* SnCl4 adsorbed on Ru(0001), with a quarter layer of O in hcp hollows (2×2), coverage 0.99 per nm², reacted: split into SnCl3 (on O and Ru) and Cl (on Ru), 1 Sn-Cl bond opened: r2SCAN+rVV10 shortest bond from adsorbate Cl to surface Ru 2.46 Å, shortest bond from adsorbate Sn to surface O 2.06 Å
* clean RuO2(110) with adsorbed HCl, coverage 0.85 per nm², reacted: split into Cl (on Ru) and H (on O), 1 Cl-H bond opened: vdW-DF2 shortest bond from adsorbate Cl to surface Ru 2.39 Å
* SiMe2Cl2 adsorbed on bare RuAl(110), molecular adsorbate, areal density 1.00 nm⁻²: r2SCAN+rVV10 (remark: at best metastable, as a reacted form is lower in r2SCAN+rVV10) shortest bond from adsorbate Cl to surface Ru 2.61 Å, largest change in Si-Cl bond length on adsorption 0.025 Å